{"compound": "manganese platinum phosphide MnPt₅P", "space_group": "P4/mmm", "system": "gold replacing platinum (Au_Pt) (11-fold site), 1 in 20", "method": "HSE06 hybrid DFT", "remark": "doubtful", "net spin moment of the cell [μB]": 19.6}
{"compound": "intermetallic Sc₂Rh₃Ga", "space_group": "P3̄m1", "method": "PET-OMat-S (machine-learned potential)", "lowest optical phonon at the zone centre (negative if imaginary) [cm⁻¹]": 75.75}
{"compound": "Zn₂Cd₂S₃Se", "space_group": "Amm2", "system": "neutral zinc monovacancy (V_Zn), 32-atom cell", "method": "DFT (PBEsol)", "calculated widest gap near the Fermi level [eV]": 1.190, "calculated gap between filled and empty levels [eV]": 0.000}
{"compound": "intermetallic Ti₂AgAl₃", "space_group": "R3̄m", "system": "neutral silver monovacancy (V_Ag), 24-atom cell", "method": "DFT (PBEsol)", "mean outward shift of the defect site's first shell of neighbours [Å]": -0.203, "largest shift of a host atom [Å]": 0.248}
{"compound": "Y₆P₂SbAs₃", "space_group": "Cm", "method": "HSE06 hybrid DFT", "formation energy [eV/atom]": -1.7}
{"compound": "alpha-niobium dioxide", "space_group": "I4₁/a", "experiment": "band gap 0.88 eV", "method": "SCAN+rVV10", "calculated widest gap near the Fermi level [eV]": 0.693, "calculated gap between filled and empty levels [eV]": 0.693}
{"compound": "intermetallic MgRh₅Zn₄", "space_group": "P4/mmm", "system": "(110) face, 6.4 Å film", "method": "PET-OMAD-S (machine-learned potential)", "surface energy [J/m2]": 1.8}
{"compound": "Y4Se3S", "space_group": "Pm-3m", "system": "Bi substituting for Y (next to 6 Se), 1 in 16", "method": "HSE06 hybrid DFT", "remark": "doubtful: it includes the strain energy of another functional's geometry", "substitution energy [eV]": 3.8}
{"compound": "Co4Cu", "space_group": "I4/m", "system": "(100) surface, 8.2 Å film", "method": "HSE06 hybrid DFT", "remark": "doubtful: the cells may be in different spin or electronic states, so their differences needn't come from the stated change", "density of states within about 0.2 eV of the Fermi level [states/eV per atom]": 0.258, "spin polarisation near the Fermi level [%]": 12.86, "largest spin moment on one atom [μB]": 2.345}
{"compound": "TaWS3Se", "space_group": "P1", "system": "Nb substituting for Ta (next to 6 S), 1 in 4", "method": "r2SCAN meta-GGA", "density of states within about 0.4 eV of the Fermi level [states/eV per atom]": 0.422}
{"compound": "Ca2Mg2SiGe", "space_group": "Imma", "method": "DFT-LDA", "remark": "doubtful: it includes the strain energy of another functional's geometry", "energy of mixing from CaMgGe and CaMgSi in the P4/nmm structure [meV/atom]": 0.078}
{"compound": "CN", "space_group": "Pnnm", "system": "beryllium replacing nitrogen (Be_N), 12.5% Be", "method": "r2SCAN meta-GGA", "lattice constant a [Å]": 3.826, "lattice constant b [Å]": 5.407, "lattice constant c [Å]": 2.422, "mean distance from the doped site to its 3 nearest neighbours [Å]": 1.697, "change in volume per atom [%]": 1.703}